DFT results

Formula; Space group; Theory; Energy of formation [eV per atom]
As2Te2S; R-3m; DFT-LDA; -0.1